Calculated properties

When full-Heusler Sr2AuBi is calculated with r2SCAN+rVV10, the one-dimensional rms displacement of Sr atoms at 298 K is 0.116 Å, the one-dimensional rms displacement of Au atoms at 298 K is 0.188 Å and the one-dimensional rms displacement of Bi atoms at 298 K is 0.110 Å.
We ran r2SCAN+rVV10 on Y4Te2SeS4 (space group C2/m, #12) and found that its one-dimensional rms displacement of Y atoms at 298 K is 0.088 Å, its one-dimensional rms displacement of Te atoms at 298 K is 0.104 Å, its one-dimensional rms displacement of Se atoms at 298 K is 0.140 Å and its one-dimensional rms displacement of S atoms at 298 K is 0.089 Å.